Within DFT (r2SCAN), Au4 Cr1 (space group I4/m, #87) is found to have a theoretical density of 16.35 g/cm3, a decomposition energy ΔE$_{d}$ (compound minus competing phases) of -5 meV/atom, a cohesive energy per atom of 3.52 eV per atom and a density of states at the Fermi level of 0.25 per eV per atom.

La7 O48 Sb8 Ti8 V1 (space group P312, #149) was studied in r2SCANh, where its calculated E$_{gap}$ equals 2.73 eV.

Within DFT (r2SCAN), the (001) surface of As1 Ir6 O36 Y17 (space group P1, #1) (remark: may be polar) is found to have a surface energy γ of 1.21 J m⁻².

The (10$\bar{1}$2) surface of Ca6 Mn1 N5 (space group P6$_{3}$/mcm, #193) was studied in DFT (r2SCAN), where its IP equals 2.13 eV.

Within the study of a defect in HSE06 (with r2SCAN's lattice and size correction), S on Sn's site in Sn3GeO8 (space group Immm) is found to have an E$_{C}$ − E$_{D}$ (HSE06) of 1.08 eV and a deepest defect level from the nearest band edge (HSE06) of 1.08 eV.

Within r2SCAN+rVV10, Ba1 S3 (space group P2$_{1}$2$_{1}$2, #18) is found to have a formation energy of -1.26 eV per atom.

In2 O6 Sr3 (space group I4/mmm, #139) was studied in DD-RSH-CAM, where its calculated DD-RSH-CAM band gap equals 3.46 eV.

Within DFT (r2SCAN), Cu1 Pr1 Se2 (space group P2$_{1}$/c, #14) is found to have a B$_{0}$ of 66 GPa.

The (120) surface of As12 Be8 P4 Pb1 Sn7 (space group P1, #1) was studied in DFT (r2SCAN) (remark: may be polar), where its surface energy γ equals 0.89 J m⁻².

Within r2SCAN+rVV10, C1 N3 Sc8 (space group R$\bar{3}$m, #166) is found to have a shear modulus of 62 GPa and a Young modulus of 155 GPa.

Ir1 N1 Ti3 (space group Cmcm, #63) was studied in DFT-PBEsol, where its formation energy equals -1.24 eV per atom.

Br4 Cs6 S1 (space group R$\bar{3}$c, #167) was studied in r2SCAN+rVV10, where its B$_{0}$ equals 11 GPa.

Within DFT (r2SCAN), B6 Hf2 Ni21 (space group Fm$\bar{3}$m, #225) is found to have a formation energy of -0.38 eV per atom.

Ce2SeS (space group P4/mmm) was studied in r2SCAN+rVV10, where its average volume per atom equals 25.6 A^3/atom.

F5 Sr1 Tb1 (space group P2$_{1}$/c, #14) was studied in the study of doping limits (r2SCAN, against HSE06's band edges), where its n-type doping limit (E$_{CBM}$ − E$_{F}$) equals 1.18 eV.

Br3 Ga1 In1 (space group P2$_{1}$/c, #14) was studied in a search for surface states (r2SCAN+rVV10) (remark: may differ on a face or cut of like energy), where its calculated surface E$_{g}$ with a semi-local functional equals 3.05 eV.